DFT results

A (11-20) slab of BaNiO3-type BaTiS3 was studied in r2SCAN+rVV10, where its WF equals 5.3 eV. V5P2N (space group Pbam, orthorhombic) was studied in r²SCAN, where its ΔEf equals -1.0 eV atom⁻¹. Within r²SCAN, CuGaSnS4 (space group I-4, tetragonal) is found to have a rigidity modulus of 26 GPa and a modulus of elasticity of 65 GPa. CaGeN (space group P-3m1, trigonal) was studied in r²SCAN, where its total magnetic moment per atom equals 0.0 μB/atom.